First-principles data

r²SCAN run on orthorhombic AgNi2Sr6 [Immm] finished: mean Bader charge on strontium atoms = 1.01 e, mean Bader charge on nickel atoms = -1.72 e, mean Bader charge on silver atoms = -2.04 e
r²SCAN run on tetragonal MnLaSbO [P4/nmm] finished: m_h* (ab plane) = 0.37 m0, hole eff. mass (c direction) = 10 m0
r2SCAN+rVV10 run on orthorhombic ordered In1.5Ga0.5Bi [Pmc2_1] finished: indium 5s occupation number per atom = 1.4, E_F-referenced center of mass of the occupied In 5s partial DOS = -4.62 eV, indium 5p occupation number per atom = 1.6, gallium 4s occupation number per atom = 1.6, E_F-referenced center of mass of the occupied Ga 4s partial DOS = -4.93 eV, gallium 4p occupation number per atom = 1.6
r2SCAN+rVV10 run on Ba2Ca2Sb2Se [I4/mmm] finished: electron DOS effective mass = 0.36 m0, N_C (300 K) = 5.4e+18 cm^-3, energy offset of the second conduction band from the first = 0.69 eV, hole effective mass m_h* = 0.57 m0, hole density-of-states effective mass = 1.5 m0, effective valence band density of states (300 K) = 4.7e+19 cm^-3